Task: estimate the optB86b-vdW result for ZnPb (R-3m).
Answer: density of states within about 0.2 eV of the Fermi energy 0.445 states/eV per atom and mean Fermi speed 12.57 10⁵ m/s